Computed values

compound	symmetry	theory	S K-edge linear dichroism [Mb]	redshift of the first sulfur K-edge peak from the conduction band onset by the Bethe-Salpeter equation [eV]
trifluorosulfonium tetrafluoroborate ((SF₃)(BF₄))	R3m, #160	BSE on r²SCAN	2.15	7.7